Computed values

Hf7ZrC3N5 [P3m1, No. 156], O_N center (site 1 of 5), O doping level: 20% by GGA-PBEsol → D(E) averaged from about 0.4 eV below to about 0.4 eV above E_F 0.273 states/eV per atom
rock-salt yttrium(III) phosphide, neutral H_i center, supercell of 32 atoms by MS1 → D(E) averaged from about 0.4 eV below to about 0.4 eV above E_F 0.106 states/eV per atom
YScGa [P4/nmm], Sr substituting for Y, 1 in 8 by GGA-PBEsol → D(E) averaged from about 0.4 eV below to about 0.4 eV above E_F 1.229 states/eV per atom
In3Ga3Al2As8 [R3m, No. 160], neutral Al_In center (site 1 of 3), supercell of 64 atoms by MS-B86bl → theoretical energy separation between the highest filled and lowest empty states 0.199 eV
antifluorite dicalcium stannide, (110)-oriented surface, thickness t = 10.6 Å by HSE → CBM depth below vacuum 2.7 eV
Ga8PAs4Sb3 [R3m, No. 160], neutral As_i center, relative to the pure elements, supercell of 48 atoms by GAM (remark: doubtful: it includes the strain energy of another functional's geometry) → formation energy 3.6 eV
CaTiP2O8 [C2/m, No. 12], neutral V_P center, supercell of 36 atoms by r²SCAN+D3(BJ)-ATM → total spin moment m_s of the cell 1 Bohr magnetons, largest single-site spin moment (m_max) 0.303 Bohr magnetons
Sc4PAsSb2 [Imma, No. 74] by HSE → theoretical E_gap 0.0 eV
HgTl, film, in (110) orientation,, thickness ≈ 11 Å, Mg substituted for the outermost Hg by HSE (remark: doubtful) → D(E) averaged from about 0.2 eV below to about 0.2 eV above E_F 0.411 states/eV per atom
Ir3InAl2 [P4/mmm, No. 123], (110)-oriented surface, thickness t = 6.3 Å by GGA-PBEsol → surface energy per unit area 2.1 J/m2
tistarite (dititanium trioxide), Au_Ti center, Au doping level: 3.57% by r²SCAN (remark: doubtful: the average over energy may be far from the value at the Fermi level itself, and can even change the other way) → D(E) averaged from about 0.4 eV below to about 0.4 eV above E_F 0.429 states/eV per atom
IrZnGa4 [I4/mcm, No. 140], neutral V_Zn center, supercell of 24 atoms by r²SCAN+SOC → D(E) averaged from about 0.4 eV below to about 0.4 eV above E_F 0.392 states/eV per atom